| Formula | Space group | Case | Theory | Remark | Result |
|---|---|---|---|---|---|
| AuCuPd | P2/m | 1 + 1 superlattice | EAM (force field) | doubtful: it relaxed to a cell whose proportions differ from the given one's by over 8% | GH 37.88 GPa; Young's modulus (Voigt–Reuss–Hill average) 105.3 GPa |
| BaBi4Mg4Sr | P-3m1 | 1 + 1 superlattice | MACE-MPA-0 (machine-learned potential) | - | GH 20.33 GPa; Young's modulus (Voigt–Reuss–Hill average) 50.90 GPa; elastic constant C11 63.78 GPa; elastic constant C12 21.78 GPa; elastic constant C13 22.23 GPa; elastic constant C33 49.41 GPa |
| NbPS2SbTa | Cm | 1 + 1 superlattice | PET-OMAD-S (machine-learned potential) | - | GH 52.26 GPa; Young's modulus (Voigt–Reuss–Hill average) 131.4 GPa; highest zone-center phonon frequency of the computed cell 405.0 1/cm; νH 0.257; polycrystalline longitudinal sound velocity 4.683 km s⁻¹; isotropic aggregate VS 2.678 km s⁻¹ |
| ZrNbHfCN2 | Pmmn | 2 + 2 superlattice | PET-OMat-S (machine-learned potential) | - | GH 147.6 GPa; Young's modulus (Voigt–Reuss–Hill average) 369.8 GPa |